Simulation summary

Q: What does DFT-r2SCAN give for CaPt5Si3 (Cmcm)?
A: The unscreened plasma energy of free electrons is 3.32 eV, the least unscreened plasma energy over polarisations is 2.56 eV, the lowest plasmon is 18.16 eV, the sunlight absorbed by an opaque piece is 47 %, the daylight through a 10 nm film is 28 % and the width of hyperbolic range is 0.00 eV.

Task: estimate the DFT-r2SCAN result for monoclinic LaMg3Ga2 (No. 12).
Answer: unscreened plasma energy of free electrons 3.20 eV, least unscreened plasma energy over polarisations 3.01 eV, lowest plasmon 12.24 eV, plasmonic quality −ε1/ε2 at 633 nm 0.09, sunlight absorbed by an opaque piece 39 % and daylight through a 10 nm film 18 %

Q: What does r2SCAN+rVV10 give for monoclinic PtRh3Se8 (No. 12)?
A: The unscreened plasma energy of free electrons is 4.05 eV, the least unscreened plasma energy over polarisations is 3.35 eV, the lowest plasmon is 21.54 eV, the sunlight absorbed by an opaque piece is 46 %, the daylight through a 10 nm film is 25 % and the width of hyperbolic range is 0.00 eV.

Q: What does DFT-r2SCAN give for Hf5Al11 (P4mm)?
A: The unscreened plasma energy of free electrons is 3.58 eV, the least unscreened plasma energy over polarisations is 1.96 eV, the lowest plasmon is 16.71 eV, the sunlight absorbed by an opaque piece is 41 %, the daylight through a 10 nm film is 18 % and the width of hyperbolic range is 0.00 eV.

Q: What does DFT-r2SCAN give for Sr2PdAu3Ge4 (P-4m2)?
A: The unscreened plasma energy of free electrons is 4.93 eV, the least unscreened plasma energy over polarisations is 3.51 eV, the lowest plasmon is 12.99 eV, the plasmonic quality −ε1/ε2 at 633 nm is 0.74, the sunlight absorbed by an opaque piece is 36 % and the daylight through a 10 nm film is 41 %.

Q: What does DFT-r2SCAN give for Ca4ScNb3N8 (R-3m)?
A: The unscreened plasma energy of free electrons is 3.87 eV, the least unscreened plasma energy over polarisations is 3.37 eV, the lowest plasmon is 1.46 eV, the width of clear window above plasmon is 0.70 eV, the sunlight absorbed by an opaque piece is 63 % and the daylight through a 10 nm film is 71 %.

Task: estimate the DFT-r2SCAN result for tetragonal LaIrGa6 (No. 123).
Answer: unscreened plasma energy of free electrons 4.92 eV, least unscreened plasma energy over polarisations 4.19 eV, lowest plasmon 14.46 eV, plasmonic quality −ε1/ε2 at 633 nm 0.13, sunlight absorbed by an opaque piece 38 % and daylight through a 10 nm film 24 %

Q: What does DFT-r2SCAN give for L12 trinickel aluminide?
A: The unscreened plasma energy of free electrons is 4.40 eV, the lowest plasmon is 19.65 eV, the plasmonic quality −ε1/ε2 at 633 nm is 0.46, the sunlight absorbed by an opaque piece is 34 %, the daylight through a 10 nm film is 19 % and the mean interband ε2 from 800 to 2500 nm is 46.

Q: What does DFT-r2SCAN give for YRuGa2 (Pnma)?
A: The unscreened plasma energy of free electrons is 1.88 eV, the least unscreened plasma energy over polarisations is 1.23 eV, the lowest plasmon is 15.48 eV, the sunlight absorbed by an opaque piece is 49 %, the daylight through a 10 nm film is 22 % and the width of hyperbolic range is 0.00 eV.

Q: What does DFT-r2SCAN give for orthorhombic NbMn2B4 (No. 71)?
A: The unscreened plasma energy of free electrons is 3.96 eV, the least unscreened plasma energy over polarisations is 3.74 eV, the lowest plasmon is 23.84 eV, the sunlight absorbed by an opaque piece is 44 %, the daylight through a 10 nm film is 21 % and the width of hyperbolic range is 0.00 eV.

Q: What does DFT-r2SCAN give for hexagonal YRh3B2 (No. 191)?
A: The unscreened plasma energy of free electrons is 4.89 eV, the least unscreened plasma energy over polarisations is 2.93 eV, the lowest plasmon is 12.69 eV, the plasmonic quality −ε1/ε2 at 633 nm is 0.14, the sunlight absorbed by an opaque piece is 40 % and the daylight through a 10 nm film is 30 %.

Q: What does DFT-r2SCAN give for tetragonal CaLa2Cu (No. 123)?
A: The unscreened plasma energy of free electrons is 3.19 eV, the least unscreened plasma energy over polarisations is 2.75 eV, the lowest plasmon is 9.96 eV, the plasmonic quality −ε1/ε2 at 633 nm is 0.53, the sunlight absorbed by an opaque piece is 39 % and the daylight through a 10 nm film is 37 %.

Task: estimate the DFT-r2SCAN result for cubic BaCa3Ni (No. 221).
Answer: unscreened plasma energy of free electrons 2.45 eV, lowest plasmon 4.77 eV, width of clear window above plasmon 0.00 eV, plasmonic quality −ε1/ε2 at 633 nm 0.47, sunlight absorbed by an opaque piece 46 % and daylight through a 10 nm film 43 %

Task: estimate the DFT-r2SCAN result for tetragonal SrFeSn3 (No. 107).
Answer: unscreened plasma energy of free electrons 3.83 eV, least unscreened plasma energy over polarisations 3.31 eV, lowest plasmon 12.88 eV, sunlight absorbed by an opaque piece 41 %, daylight through a 10 nm film 20 % and width of hyperbolic range 0.00 eV

Task: estimate the DFT-r2SCAN result for rhombohedral CuTi2S4.
Answer: unscreened plasma energy of free electrons 1.36 eV, least unscreened plasma energy over polarisations 1.22 eV, lowest plasmon 21.42 eV, sunlight absorbed by an opaque piece 62 %, daylight through a 10 nm film 37 % and width of hyperbolic range 0.00 eV

Q: What does DFT-r2SCAN give for orthorhombic Rh3BiTe (No. 26)?
A: The unscreened plasma energy of free electrons is 2.88 eV, the least unscreened plasma energy over polarisations is 1.65 eV, the lowest plasmon is 19.57 eV, the plasmonic quality −ε1/ε2 at 633 nm is 0.04, the sunlight absorbed by an opaque piece is 43 % and the daylight through a 10 nm film is 21 %.